DFT results

PBEsol run on Hf4N2O5 [I4cm] finished: elastic constant C33 = 437.4 GPa, elastic constant C44 = 96.84 GPa, Poisson's ratio (Hill average) = 0.285, longitudinal speed of sound in a polycrystal = 6.068 km/s, transverse speed of sound in a polycrystal = 3.330 km/s, elastic Debye temperature = 489.1 K
r²SCAN run on Rb2LiAuH6 [I4/mmm] finished: elastic constant C33 = 26.60 GPa, elastic constant C44 = 12.87 GPa, Poisson's ratio (Hill average) = 0.199, longitudinal speed of sound in a polycrystal = 2.795 km/s, transverse speed of sound in a polycrystal = 1.714 km/s, elastic Debye temperature = 223.5 K
PBEsol run on tetragonal V6WPd [I4/mmm] finished: elastic constant C33 = 350.4 GPa, elastic constant C44 = 77.87 GPa, Poisson's ratio (Hill average) = 0.327, longitudinal speed of sound in a polycrystal = 6.057 km/s, transverse speed of sound in a polycrystal = 3.069 km/s, elastic Debye temperature = 431.3 K
r²SCAN run on Mg7Ga [P-6m2] finished: elastic constant C33 = 65.13 GPa, elastic constant C44 = 20.29 GPa, Poisson's ratio (Hill average) = 0.324, longitudinal speed of sound in a polycrystal = 5.321 km/s, transverse speed of sound in a polycrystal = 2.718 km/s, elastic Debye temperature = 327.1 K
r²SCAN run on tetragonal Y2RePt3Si4 [P-4m2] finished: elastic constant C33 = 254.9 GPa, elastic constant C44 = 67.55 GPa, Poisson's ratio (Hill average) = 0.319, longitudinal speed of sound in a polycrystal = 5.120 km/s, transverse speed of sound in a polycrystal = 2.637 km/s, elastic Debye temperature = 341.3 K
PBEsol run on trigonal BaMgAg2P2O8 [P-3] finished: elastic constant C33 = 121.3 GPa, elastic constant C44 = 38.19 GPa, Poisson's ratio (Hill average) = 0.311, longitudinal speed of sound in a polycrystal = 5.350 km/s, transverse speed of sound in a polycrystal = 2.800 km/s, elastic Debye temperature = 402.6 K
r²SCAN run on trigonal GaAl3SbAs3 [P3m1] finished: elastic constant C33 = 150.8 GPa, elastic constant C44 = 32.67 GPa, Poisson's ratio (Hill average) = 0.252, Vickers hardness (empirical estimate) = 6.100 GPa, longitudinal speed of sound in a polycrystal = 5.377 km/s, transverse speed of sound in a polycrystal = 3.094 km/s
HSE06 run on tetragonal Ni5PbGe [P4/mmm], on the lattice of Pt5PbGe finished: elastic constant C33 = 46.80 GPa, elastic constant C44 = 22.96 GPa, Poisson's ratio (Hill average) = 0.166, longitudinal speed of sound in a polycrystal = 2.710 km/s, transverse speed of sound in a polycrystal = 1.715 km/s, elastic Debye temperature = 219.7 K
HSE06 run on hexagonal HfNi6Ge6 [P6/mmm] finished: elastic constant C33 = 411.8 GPa, elastic constant C44 = 63.81 GPa, Poisson's ratio (Hill average) = 0.331, longitudinal speed of sound in a polycrystal = 5.202 km/s, transverse speed of sound in a polycrystal = 2.613 km/s, elastic Debye temperature = 369.2 K
HSE06 run on La3Ag2NiSn3 [P-62m] finished: elastic constant C33 = 101.7 GPa, elastic constant C44 = 43.83 GPa, Poisson's ratio (Hill average) = 0.289, longitudinal speed of sound in a polycrystal = 3.812 km/s, transverse speed of sound in a polycrystal = 2.077 km/s, elastic Debye temperature = 236.6 K
r²SCAN run on tetragonal MgCdY6Zn4 [P4/mmm] finished: elastic constant C33 = 74.87 GPa, elastic constant C44 = 49.82 GPa, Poisson's ratio (Hill average) = 0.266, longitudinal speed of sound in a polycrystal = 4.375 km/s, transverse speed of sound in a polycrystal = 2.472 km/s, elastic Debye temperature = 283.6 K
PBEsol run on tetragonal Ta3Co2 [I4/mmm] finished: elastic constant C33 = 273.2 GPa, elastic constant C44 = 82.44 GPa, Poisson's ratio (Hill average) = 0.365, longitudinal speed of sound in a polycrystal = 4.563 km/s, transverse speed of sound in a polycrystal = 2.103 km/s, elastic Debye temperature = 288.1 K
optB88-vdW run on Pt5CdSi [P4/mmm] finished: elastic constant C33 = 246.9 GPa, elastic constant C44 = 50.43 GPa, Poisson's ratio (Hill average) = 0.373, longitudinal speed of sound in a polycrystal = 4.004 km/s, transverse speed of sound in a polycrystal = 1.801 km/s, elastic Debye temperature = 238.0 K
r²SCAN run on trigonal W2RuCo2Si4 [P3m1] finished: elastic constant C33 = 377.4 GPa, elastic constant C44 = 84.12 GPa, Poisson's ratio (Hill average) = 0.310, longitudinal speed of sound in a polycrystal = 6.174 km/s, transverse speed of sound in a polycrystal = 3.239 km/s, elastic Debye temperature = 443.3 K
PBEsol run on tetragonal LiCd2ScTe4 [I-42m] finished: elastic constant C33 = 38.14 GPa, elastic constant C44 = 9.86 GPa, Poisson's ratio (Hill average) = 0.381, longitudinal speed of sound in a polycrystal = 2.967 km/s, transverse speed of sound in a polycrystal = 1.302 km/s, elastic Debye temperature = 135.9 K
LDA run on RbAgSiF6 [P312] finished: elastic constant C33 = 25.12 GPa, elastic constant C44 = 17.44 GPa, Poisson's ratio (Hill average) = 0.414, longitudinal speed of sound in a polycrystal = 3.307 km/s, transverse speed of sound in a polycrystal = 1.264 km/s, elastic Debye temperature = 171.2 K